Within r²SCAN+D3(BJ), a 2D sheet of Ac₂SiBr₂ [P3̄m1] (3L) is found to have an ionization potential of 4.74 eV.
Ni substituting for Si in Sc3Si2 [P4/mbm] (1 in 12) was studied in r2SCAN, where its substitution energy equals 1.03 eV.
Within r²SCAN+rVV10, Sn₂MnO₂Cl₂ [C2/m] (remark: not the ground state) is found to have a net moment of 0.71 μB per atom.
A 2D sheet of SnLa₂I₂ [P3̄m1] (2L) was studied in r²SCAN+D3(BJ), where its computed band gap equals 0.44 eV.
InIr₄Se₈(001) surface [F4̄3m] (film 15.9 angstroms in thickness) was studied in PBEsol, where its computed band gap equals 0.00 eV.
half-Heusler PdMgSb(110) surface (film 11.1 angstroms in thickness) was studied in r²SCAN+SOC, where its work function equals 4.38 eV.
AlMnSi(110) surface [I4mm] (film 8.5 angstroms in thickness) was studied in rVV10, where its surface energy equals 1.94 J/m².
Within HSE06, vanadium replacing Ti (site 2 of 2) in Ru₂TaTi [Cmmm] (1/6 substitution) is found to have a density of states within about 0.4 eV of the Fermi level of 0.627 states/eV per atom.
AlCu₂BSe₄ [I4̄] was studied in HSE06, where its computed widest gap near the Fermi level equals 2.639 eV and its computed gap between filled and empty levels equals 2.639 eV.
Within LDA, the neutral Te vacancy (site 3 of 4) in Sn₂Ge₃SeTe₄ [Cm] (pure-element reservoirs, 30-atom supercell) is found to have a defect formation energy of 2.16 eV.
Ge replacing Al in Al₂Sr₃Si₂ [C2/m] (1/10 substitution) was studied in r2SCAN, where its substitution energy equals -0.34 eV.
Within r²SCAN+rVV10, Zr replacing Sc in CuNiScMg [F4̄3m] (1/8 substitution) is found to have a density of states within about 0.4 eV of the Fermi level of 0.627 states/eV per atom.
Within r2SCAN, CuFeTa₄ [P4/mcc] is found to have a density of states within about 0.4 eV of the Fermi level of 1.027 states/eV per atom.
Within HSE06, Zr4NiCu [I422] is found to have a computed band gap of 0.00 eV.
Within PBEsol, Zn₃Sr₂BaO₆ [C2] is found to have a volume of 15.5 Å³ per atom.
Within MACE-MPA-0 (machine-learned potential), ZnRh₂Y₂(010) surface [C2/c] (film 5.3 angstroms in thickness) is found to have a surface energy of 1.14 J/m².
Cu₅Ag₂(112̄0) surface [R3̄m] (film 4.0 angstroms in thickness) was studied in LDA, where its work function equals 4.73 eV.
Within r²SCAN+SOC, Nb replacing Ta in MoTaN [P4/nmm] (1/8 substitution) is found to have a density of states within about 0.4 eV of the Fermi level of 0.263 states/eV per atom.
SnPb₂SeTe₂(112̄0) surface [P3m1] (film 11.1 angstroms in thickness) was studied in HSE06, where its electron affinity equals 3.83 eV.
PtCaGeSi₂(100) surface [I4mm] (film 6.4 angstroms in thickness) was studied in LDA (remark: doubtful: it includes the strain energy of another functional's geometry), where its surface energy equals 1.12 J/m².
FeRu₂HfC [P4/mmm] was studied in r²SCAN-L, where its density of states within about 0.4 eV of the Fermi level equals 0.482 states/eV per atom.
Within HSE06, CdRb₂F₄(001) surface [I4/mmm] (film 13.8 angstroms in thickness) is found to have a mean distance to the nearest neighbour of 2.401 Å, a distance between the film's outermost nuclei of 11.39 Å and a shortest distance between two atoms of 2.194 Å.
Within OFR2, AlScGe(001) surface [I4/mmm] (film 13.7 angstroms in thickness) is found to have a surface energy of 0.98 J/m².
Within PBEsol, Ga₂GeBi [I4̄2d] is found to have an energy of formation of 0.10 eV per atom.
Within r2SCAN, Zr replacing Nb in Rh₅NbMg₄ [P4/mmm] (1/4 substitution) is found to have a lattice constant a of 3.153 Å, a lattice constant c of 15.33 Å, a mean distance from the doped site to its 8 nearest neighbours of 2.710 Å and a change in volume per atom of 0.596 %.
Within HSE06, Ba replacing K (12-fold site) in CrK₃O₈ [I4̄2m] (1/6 substitution) is found to have a computed widest gap near the Fermi level of 2.074 eV, a computed gap between filled and empty levels of 0.000 eV, a net spin moment of the cell of 3 μB and a largest spin moment on one atom of 1.684 μB.
In₂BaTe₄ [P4/nbm] was studied in r2SCAN, where its computed smallest direct gap equals 1.289 eV.
Cu replacing Pd in PdVNb₆ [I4/mmm] (1/4 substitution) was studied in PBEsol, where its density of states within about 0.4 eV of the Fermi level equals 1.038 states/eV per atom.
As replacing Ag in L12 InAg₃ (1/24 substitution) was studied in HSE06 (remark: doubtful), where its substitution energy equals 0.53 eV.
Within r2SCAN, Zn substituting for Al (next to 6 Al and 8 Cu) in CoCu3Al4 [P4/mmm] (1 in 16) is found to have a lattice constant a of 2.905 Å, a lattice constant c of 11.84 Å, a mean distance from the doped site to its 14 nearest neighbours of 2.726 Å and a change in volume per atom of -0.177 %.
CsK2CdF5 [Immm] was studied in PBEsol, where its volume equals 19.4 Å³ per atom.
A 2D sheet of BaSbSe₂F [P2₁/c] (2L) was studied in HSE06+D3, where its computed smallest direct gap equals 2.043 eV.